Simulation summary

r2SCAN on r2SCAN+rVV10 geometries run on amorphous La2Si2O7, reaction La-O + CH3OH → La-OCH3 + H-O of one molecule with one La-O bond, at one 2.74 Å bond picked as typical, with the attacked La bonded to 7 O, and the leaving O to 4 La at angles of 94°, 105° and 133° to the bond (remark: the same calculation in r2SCAN+rVV10 missed its lab check on reaction energies; a learned potential made the glass; other bonds change too; the search is unsure in glasses with a metal) finished: energy change on reaction, starting from the free gas and the gas-free glass (negative when favoured) = 1.09 eV
optB88-vdW//rev-vdW-DF2 run on the reaction SiHF2* → SiF2* + H* on Si/Ti-terminated Ti5Si3(0001) (remark: not checked against measurements; the program warned about an electronic state) finished: energy change of the surface reaction, each species adsorbed on its own = -0.79 eV
HSE06-D3(BJ)//r2SCAN+rVV10 run on Si(111), with one H on each top Si atom, etch step (*Si)2Si(OH)2 + OH(g) → (*Si)Si(OH)3 + *Si• (OH• breaking the Si-Si back bond; once the site has reacted with 1 H2O), 1.15 nm² cell (remark: not checked against measurements; its electronic state is in doubt) finished: reaction energy ΔE = E(product) − E(separated reactants), most favorable site found = -2.83 eV
RPBE//rev-vdW-DF2 run on the reaction SiBrCH3* → CH3* + SiBr* on Si-terminated ZrSi2(021) (axes c < a < b) (remark: not checked against measurements) finished: energy change of the surface reaction, each species adsorbed on its own = -0.52 eV
r2SCAN+rVV10//rev-vdW-DF2 run on bond-breaking step CH3CHCH2N(CH3)CH3* → CH3CHCH2* + N(CH3)2* on the Al/Cu-terminated (101) slab of θ-CuAl2 (remark: not checked against measurements) finished: energy change of the surface reaction, each species adsorbed on its own = -0.22 eV
optB88-vdW//rev-vdW-DF2 run on loss of N(CH3)3 from surface-bound AlH3(N(CH3)3), giving AlH3* + N(CH3)3*, on Al/Ru-terminated RuAl(110) (remark: this method puts whole depositions too far uphill) finished: energy change of the surface reaction, each species adsorbed on its own = 0.15 eV
r2SCAN+rVV10 run on La2Hf2O7 (amorphous), reaction La-O + HCl → La-Cl + H-O of one molecule with one La-O bond, attack at La in 8-fold O coordination, breaking a typical 2.55 Å bond to O, which has 1 Hf and 3 La nearest neighbors and bond angles of 101°, 111° and 115° with that bond (remark: this method missed its lab check on reaction energies; a learned potential made the glass; other bonds change too; the search is unsure in glasses with a metal; the molecule falls apart with no barrier; the attacked bond doesn't fully break; includes a lasting rearrangement of the glass) finished: energy change on reaction, starting from the free gas and the gas-free glass (negative when favoured) = -0.32 eV
r2SCAN+rVV10//rev-vdW-DF2 run on reaction Ni(tmeda)Cl* + AlH(CH3)2Cl* → Ni(tmeda)(CH3)Cl* + AlH(CH3)Cl* on Al-terminated Ni2Al3(10-11), tmeda: tetramethylethylenediamine (remark: this method puts whole depositions too far uphill; a bond is so stretched that an adsorbate may be little more than its pieces) finished: energy change of the surface reaction, each species adsorbed on its own = 0.32 eV